formula, space group, case, functional, remark, result
gaseous HfCl3(OPh), -, name: trichloro(phenoxo)hafnium, ωB97M-V//ωB97X-D3(BJ), not checked against measurements, ionization energy without geometry relaxation 8.91 eV; adiabatic IP 8.47 eV; EA_vert 0.11 eV; electron affinity (adiabatic) 0.93 eV; vertical electron detachment energy of the anion 2.31 eV
adsorbate-free Ru (0001) facet, -, "intact adsorbed HfBr4, adsorption density 0.99 nm⁻²", r2SCAN on r2SCAN+rVV10 geometries, -, work function of the adsorbate-covered surface 4.32 eV
OH adsorbed on Pt(111), -, -, rev-vdW-DF2, this method missed its lab check, "E_f (vs. H2O(g), H2(g)) 0.65 eV"
gas-phase dissociative ionization e⁻ + Ir(hfac)(C2H4) → Ir(hfac) + C2H4⁺ + 2 e⁻, -, hfac: hexafluoroacetylacetonato, B2GP-PLYP-D3(BJ)//ωB97X-D3(BJ), not checked against measurements, thermochemical threshold Eth(0 K) 12.83 eV
InP (indium(III) phosphide), F-43m, "vacant In site at the perfect dislocation of pure screw character, Burgers vector 1/2⟨110⟩, line along ⟨110⟩, core structure: glide set, reconstructed with a double period, one defect per 16.7 Å of line", dielectric-dependent r2SCAN hybrid on r2SCAN geometries, the same calculation in r2SCAN missed its lab check in Si; a neighbour fills the vacancy at the core or in the bulk, "Eb to the dislocation (q = +1, Eb > 0 attractive) 1.65 eV"
gas-phase DI channel e⁻ + InHCl2 → 2e⁻ + InHCl⁺ + Cl, -, -, r2SCAN-D4//ωB97X-D3(BJ), not checked against measurements, thermochemical threshold Eth(0 K) 11.36 eV
amorphous oxide with a metal composition of In:Ga:Zn = 1:2:1, -, "O atom (bonded to 2 In and 1 Ga; 3.18 Å from the defect) at interstitial H (charge -1; as H on metal; nearest metals Ga at 1.7 Å, In at 2.1 Å, In at 2.4 Å, Zn at 2.8 Å and In at 3.0 Å)", LAK on r2SCAN geometries, such values missed their lab check; a learned potential made the glass; usually not the lowest form at this charge; includes a lasting rearrangement of the glass, ¹⁷O quadrupolar coupling constant C_Q 4.57 MHz
hydroxylated monoclinic HfO2 (-111) facet with 2.3 terminal OH and 2.3 μ-OH groups per nm², -, "surface Hf atom (bonded to 6 O, and to O of the adsorbate; 1.6 Å below the adsorbate-free surface's top heavy atom; one of 2 alike) beside the adsorbed product of the step O-Hf(OMe)3* + H2O → O-Hf(OH)(OMe)2* + MeOH (earlier: Hf(OMe)4 monomer binds at O-H and loses OMe as MeOH), adsorption density 0.76 nm⁻²", r2SCAN ΔSCF on r2SCAN+rVV10 geometries, "its lab check passed, but had no case like this; the product may have lower forms; less sure for a transition metal in a compound", "Hf 4f7/2 core-level shift with respect to the substrate line 0.17 eV; Hf 4f7/2 XPS shift due to initial-state effects, measured from the substrate's own peak 0.04 eV; core-hole screening contribution to the Hf 4f7/2 BE shift relative to the substrate signal 0.13 eV"